At the DD-r2SCAN level, the hydrogen interstitial paired with a carbon dopant on an oxygen site (H_i–C_O) in m-HfO2 (on O bonded to 4 Hf at 2.20 Å on average, magnetization 1 μB per cell at charge -2 and 0 μB per cell at charge -3) (remark: one charge is never the lowest (negative U); the pair isn't bound at some charges) shows a ΔQ (-2/-3) of 2.51 amu^½ Å and a largest atomic displacement between the -2 and -3 charge states of 0.10 Å.
According to HISS, a palladium dopant on a silicon site (Pd_Si) in 4H-SiC in P63mc, no. 186 (at a hexagonal (h) Si lattice site, total spin moment 3 μB in the -1 charge state and 2 μB in the -2 charge state) has a ΔQ (-1/-2) of 0.67 amu^½ Å and a largest atomic displacement between the -1 and -2 charge states of 0.08 Å.
According to HSE06, a vacant aluminum site paired with a beryllium dopant on an aluminum site (Va_Al–Be_Al) in w-AlN (net magnetization 0 μB (q = -2), 1 μB (q = -3)) (remark: the spin is unsure; may be a broken-symmetry spin state; the pair isn't bound at some charges) has a ΔQ (-2/-3) of 1.31 amu^½ Å and a largest atomic displacement between the -2 and -3 charge states of 0.14 Å.
According to DD-r2SCAN, a chromium dopant on a silicon site (Cr_Si) in α-quartz SiO2 (net magnetization 2 μB (q = 0), 3 μB (q = -1)) has a ΔQ (0/-1) of 4.11 amu^½ Å and a largest atomic displacement between the 0 and -1 charge states of 0.35 Å.